DFT results

Crystal & Symmetry & System & Functional & Remark & Hf-177 isotropic HFCC [MHz] & ¹⁷⁷Hf anisotropic hyperfine parameter b (A∥ = a + 2b) [MHz] \\
\hline
monoclinic hafnium(IV) oxide & P2$_{1}$/c, No. 14 & Cu at an interstitial site, charge +2, spin 1/2, about Ci symmetry, nucleus: Hf with 7 O at 2.04 to 2.20 Å, 2.96 Å from the atom with the most spin, mean of 2 alike & r2SCAN on HSE06 geometries & hardly checked against measurements for such a metal; the isotropic part lacks core polarization & -4.45 & 0.18 \\